Computed values

scalar-relativistic Hartree-Fock gives a two-atom system of uncharged Zn and Tl in free space (pair energy minus the sum of the isolated-atom energies, lowest state found) (remark: not checked against measurements; lacks spin-orbit coupling, which matters here) a two-body interaction energy at 1.1 Å separation of 132.5 eV, a two-body interaction energy at 1.2 Å separation of 84.50 eV, a two-body interaction energy at 1.3 Å separation of 54.54 eV, a two-body interaction energy at 1.4 Å separation of 35.68 eV, a two-body interaction energy at 1.5 Å separation of 23.68 eV and a two-body interaction energy at 1.6 Å separation of 15.96 eV.
PBE0-D3(BJ)//ωB97X-D3(BJ) gives gaseous SiCl2BrI (name: bromodichloroiodosilane) (remark: not checked against measurements) an adiabatic electron affinity EA_ad of 1.42 eV and an anion VDE of 2.84 eV.
binary-encounter-Bethe (BEB) theory on Hartree-Fock orbitals with an ωB97M-V threshold gives gaseous BF2I (name: difluoroiodoborane) (remark: not checked against measurements) a Maxwellian-averaged ionization rate coefficient at an electron temperature of 2 eV of 2.3e-16 m³/s, a Maxwellian-averaged ionization rate coefficient at an electron temperature of 3 eV of 1.8e-15 m³/s, a Maxwellian-averaged ionization rate coefficient at an electron temperature of 5 eV of 1.1e-14 m³/s and a Maxwellian-averaged ionization rate coefficient at an electron temperature of 10 eV of 5.6e-14 m³/s.
harmonic transition-state theory on optB88-vdW//rev-vdW-DF2 gives the elementary step Al(CH₃)₃Cl(ads) + Cu(ads) → Al(CH₃)₂Cl(ads) + Cu(CH₃)(ads) on θ-CuAl₂(001) with Al termination (remark: the same calculation in rev-vdW-DF2 missed its lab check on barriers; the surface itself rearranges; the saddle is only one stage's, and another may be higher; DFT didn't follow the whole path) a log10 of the site-normalized forward rate constant in s⁻¹ at unit coverages, 200 °C of 9.5, a log10 of the site-normalized forward rate constant in s⁻¹ at unit coverages, 300 °C of 10.1 and a log10 of the site-normalized forward rate constant in s⁻¹ at unit coverages, 400 °C of 10.6.
r2SCAN meta-GGA predicts that C substituting for Si at the 90° Shockley partial in silicon [Fd3̄m, no. 227] (Burgers vector 1/6⟨112⟩, line along ⟨110⟩, glide plane (111), core structure: glide set, with the single-period reconstruction, one defect per 15.4 Å of line) has a shortest interatomic distance from C in the bulk crystal (charge state 0) of 2.01 Å, a q_Löwdin(C), bulk, defect charge 0 of -0.77 e and a relaxation volume in the bulk, charge state 0 of -25.1 Å3.
r²SCAN+rVV10 predicts that the etch step (*O)Si(OH)3 + H2O(g) + H2O(g) → *OH + H2O(g) + Si(OH)4(g) (H2O breaking the last Si-O back bond, with a second H2O as the proton's relay; once the site has reacted with 1 H2O) on α-quartz SiO2(0001) with 9.7 geminal silanols per nm² (1.44 nm² cell) has a Si-O distance at the transition state (a bond that the reaction forms) of 1.70 Å, a O-H distance at the transition state (a bond that the reaction forms, shorter of two) of 1.04 Å, a O-H distance at the transition state (a bond that the reaction forms, longer of two) of 1.30 Å, a O-H distance at the transition state (a bond that the reaction breaks, shorter of two) of 1.15 Å, a O-H distance at the transition state (a bond that the reaction breaks, longer of two) of 1.44 Å and a scissile Si–O bond length in the transition structure of 1.96 Å.
LAK on r²SCAN geometries gives a Ga atom (neighbours O at 1.82, 1.83, 1.86 and 1.92 Å; nearest metal In at 2.97 Å; 4.2 Å from the defect) at an O vacancy (charge +1; the missing O was bonded to 1 In, 1 Ga and 1 Zn; nearest metals In at 1.7 Å, Zn at 1.9 Å, Ga at 2.7 Å, Zn at 2.9 Å and Zn at 3.6 Å) in amorphous InGaZnO4 of low density (4.75 g/cm³) (remark: not checked against measurements; a learned potential made the glass; the isotropic part lacks core polarization; this form is never the stable one in HSE06) a Ga-69 isotropic HFCC of 80.1 MHz, a smallest-magnitude ⁶⁹Ga A-tensor principal value of 76.3 MHz, a gallium-69 principal hyperfine parameter A of intermediate magnitude of 76.7 MHz and a ⁶⁹Ga hyperfine principal value (largest in magnitude) of 87.3 MHz.
r²SCAN+rVV10 gives a polar o-phase (Pca21) ZrO₂ (001) film with 6 layers of metal ions and vacuum on both sides (polar axis c, with 1 × (O²⁻ added on the positive face and O²⁻ taken off on the negative face) per 27 Å² cell, faces named by its polarization as cut) (remark: not checked against measurements; the film left that phase as it relaxed, and what it became depends on the search) a cation interlayer relaxation Δd_1,2 vs. bulk (counted from the P+ surface) of 3.6 %, a cation interlayer relaxation Δd_2,3 vs. bulk (counted from the P+ surface) of 3.4 %, a cation interlayer relaxation Δd_3,4 vs. bulk (counted from the P+ surface) of 3.5 %, a cation interlayer relaxation Δd_4,5 vs. bulk (counted from the P+ surface) of 3.9 % and a cation interlayer relaxation Δd_5,6 vs. bulk (counted from the P+ surface) of 4.5 %.
r²SCAN with HSE06 band edges gives a carbon interstitial defect in rhombohedral lithium niobate [R3c, no. 161] (remark: a lower state may be missing; the host's gap is unsure) a (+2/0) transition level above the valence band of 3.95 eV and a (+2/0) transition level below the conduction band of 1.08 eV.
HSE06-D3//r²SCAN+rVV10 gives SiMe3(OMe) adsorbed on amorphous Si3N4 with 4.3 NH2 and 4.3 NH per nm² (molecular adsorbate, areal density 0.86 nm⁻²) (remark: not checked against measurements; one small patch, and a learned potential made the glass; the surface is metastable, as it has a lower form) an E_ads (negative for stable adsorption) of -0.76 eV.
r²SCAN+rVV10 gives Si-doped monoclinic (P21/c) ZrO₂ with 12.5% of the cation sites substituted, the dopants filling adjacent cation planes in turn, normal to the polar phase's c axis (relaxed lattice, Zr₂₈Si₄O₆₄ simulation cell) (remark: not checked against measurements; the monoclinic phase is strongly distorted) a one third of the trace of the optical dielectric tensor of 4.69.
HSE06 on r²SCAN geometries predicts that an O atom (bonded to 3 In; 2.04 Å from the defect) at interstitial H (charge +1; as a hydroxyl; nearest metals In at 2.5 Å, In at 2.6 Å, In at 2.9 Å, In at 3.1 Å and In at 3.3 Å) in amorphous In2O3 (remark: such values missed their lab check; a learned potential made the glass; the structure isn't a minimum in HSE06; the sign means little, as η is near 1) has a ¹⁷O quadrupolar coupling constant C_Q of 4.98 MHz.
LAK on r²SCAN geometries gives an O atom (neighbours Zn at 1.94 Å (which has 4 O), Ga at 1.99 Å (5 O), In at 2.19 Å (6 O), In at 2.37 Å (6 O); 1.52 Å from the defect) at an O vacancy (charge +2; the missing O was bonded to 3 In and 1 Zn; nearest metals Zn at 2.1 Å, In at 2.2 Å, In at 2.3 Å, In at 2.3 Å and Ga at 3.4 Å) in a-In–Ga–Zn–O with cation ratio In:Ga:Zn = 10:1:1 (remark: such values missed their lab check; a learned potential made the glass) a ¹⁷O quadrupolar coupling constant C_Q of -2.02 MHz and an asymmetry ηQ of the quadrupole coupling tensor of 0.77.
GGA-PBEsol gives Zn-doped monoclinic ZrO₂ (P21/c) with Zn on 6.25% of cation sites and charge-compensating vacancies on 3.12% of O sites (fully relaxed, single Zr₃₀Zn₂O₆₂ SQS) a one third of the trace of the static dielectric tensor at fixed strain of 20.1, a smallest principal static relative permittivity, strain-clamped of 16.9, an intermediate principal low-frequency dielectric constant at constant strain, ionic plus electronic of 21.1 and a maximum principal value of the clamped static dielectric tensor (constant strain) of 22.3.
BEEF-vdW on rescaled rev-vdW-DF2 geometries predicts that Ni_Nb in NbSi₂(101̄2) (Si-terminated, site depth 3.3 Å) (remark: the same calculation in rev-vdW-DF2 missed its lab check on pure metals) has a substitution energy E_sub (Ni from FM bulk Ni, Nb to bulk Nb) of 1.76 eV and an energy change on moving the impurity to this site from an equivalent site 4.1 Å below the surface of -0.59 eV.
HSE06 on r²SCAN+rVV10 geometries predicts that GaN:Zn,Hf (12.5 and 12.5 cat%, respectively), layered hexagonal structure with the layers fixed flat (fully relaxed, single Ga₃₆Zn₆Hf₆N₄₈ SQS) (remark: not checked against measurements) has an E_VBM − E_VBM(wurtzite), aligned at the anions of 0.38 eV and a CBM offset from the wurtzite phase with alignment at the anions of 0.03 eV.